Computed values

DD-r²SCANH predicts that P4S7 (space group P21/c) has a DD-r²SCANH E_g(min. direct) − E_g(fundamental) of 0.05 eV.

r2SCAN gives a (001)-oriented surface of tetragonal Nb₃Bi (space group P4/nmm, no. 129) (remark: on (001), O nearest to Bi, H to Nb) an energy barrier for dissociating gaseous H₂O on the surface (r²SCAN) of 2.35 eV, an activation barrier E_a for H₂O(ads) dissociation calculated with the r2SCAN functional of 2.46 eV and a r2SCAN transition-state energy for H₂O dissociation of 2.35 eV.

r²SCAN+rVV10 gives hexagonal Sc₃InN₂ (space group P6₃/mmc, no. 194) a magnetic moment of 0.00 μB per atom.

r2SCAN predicts that rhombohedral Sr₂Ir₅Ga₂ (space group R-3m, no. 166) has a V/N of 18.1 Å³/atom.

r2SCAN predicts that rhombohedral Al₃CrO₆ (space group R3, no. 146) has a largest atomic magnetic moment of 2.40 μ_B, a saturation magnetization of 0.00 T and an energy of the lowest non-ferromagnetic order relative to the ferromagnetic state of -2 meV per magnetic atom.

r²SCAN+rVV10 gives tetragonal Tl₂ZnSiS₄ (space group I-4, no. 82) a modulus of rigidity (G) of 8 GPa and a Young's modulus of 23 GPa.

r²SCAN+rVV10 predicts that InMo2O4 (space group P-1) has a crystal density of 6.29 g/cc, an energy relative to competing phases of 86 meV per atom and an atomization energy per atom of 5.49 eV atom⁻¹.

r²SCAN+rVV10 predicts that tetragonal Lu₂NiSb₂ (space group I-42d, no. 122) has a modulus of rigidity (G) of 53 GPa and a Young's modulus of 133 GPa.

r2SCAN predicts that Zr3Nb2Ga3B (space group P63/mcm) has a crystal density of 7.32 g/cc, an energy relative to competing phases of 54 meV per atom, an atomization energy per atom of 5.59 eV atom⁻¹ and a DOS(E_F) of 0.74 per eV per atom.

r²SCAN+rVV10 gives a (011)-oriented surface of orthorhombic As₂S₅ (space group Fdd2, no. 43) a γ_surf of 0.24 J m-2.

HSE06 predicts that triclinic TlGa₅(OH)₆F₁₂ (space group P-1, no. 2) has a bandgap calculated with spin–orbit coupling (SOC) of 4.46 eV.

r2SCAN predicts that cubic Cs₂InAlF₆ (space group Fm-3m, no. 225) has a crystal density of 4.74 g/cc, an energy relative to competing phases of 36 meV per atom and an atomization energy per atom of 4.42 eV atom⁻¹.